Computed values

At the PET-MAD-S 1.6 (machine-learned potential) level, K2NaCdF6 [I4/m] shows a ΔE_f of -2.58 eV per atom.

According to MACE-MPA-0 (machine-learned potential), PbSi2Ge2O9 [Ama2] has a ΔE_f of -2.18 eV per atom.

At the r2SCAN+rVV10 level, W6Ag [R-3] shows a ΔE_f of 0.30 eV per atom.

At the r2SCAN level, Co3Ni4Al7 [P4mm] shows a ΔE_f of -0.63 eV per atom.

At the OFR2 level, Sc3Pd2In3 [P-62m] (remark: doubtful: it includes the strain energy of another functional's geometry) shows a ΔE_f of -0.73 eV per atom.

At the PET-MAD-S 1.6 (machine-learned potential) level, VMoP2 [P-3m1] shows a ΔE_f of -0.79 eV per atom.

According to SevenNet-0 (machine-learned potential), SrHfPt [P4/nmm] (remark: doubtful: it relaxed to a cell whose proportions differ from the given one's by over 8%) has a ΔE_f of -0.71 eV per atom.

At the r2SCAN level, Ca2Au2PSb [P3m1] (remark: doubtful: it includes the strain energy of another functional's geometry) shows a ΔE_f of -0.91 eV per atom.

According to r2SCAN+SOC, La3RhIn3Sn2 [P-62m] (remark: doubtful: it includes the strain energy of another functional's geometry) has a ΔE_f of -0.83 eV per atom.

At the mBEEF level, SrCuGe [P213] (remark: doubtful: it includes the strain energy of another functional's geometry) shows a ΔE_f of -0.41 eV per atom.

According to WC, TiW3 [R-3m] (remark: doubtful: it includes the strain energy of another functional's geometry) has a ΔE_f of -0.07 eV per atom.

At the r2SCAN level, MnFe2Pt4Ni4 [Immm] shows a ΔE_f of -0.26 eV per atom.